Calculations on Ir(Ga) in monoclinic InGaZnO4 (P2/m, No. 10) (cation-ordered supercell, global-minimum configuration found per charge state) with HSE (remark: the supercell may bias an open shell's anisotropy; not checked against measurements) yield a ΔE_form at ε_vol = -1.5% (hydrostatic), q = +1, E_F at VBM of 112 meV, a ΔE_form at ε_vol = +1.5% (hydrostatic), q = +1, E_F at VBM of -107 meV, a ΔE_form (-2% biaxial strain, (001) plane, q = +1, E_F at VBM) of 16 meV, a ΔE_form (+2% biaxial strain, (001) plane, q = +1, E_F at VBM) of -12 meV, a ΔE^f (q = +1, E_F = E_v, σ ∥ [100], ε = -1%) of -28 meV and a ΔE^f (q = +1, E_F = E_v, σ ∥ [100], ε = +1%) of 25 meV.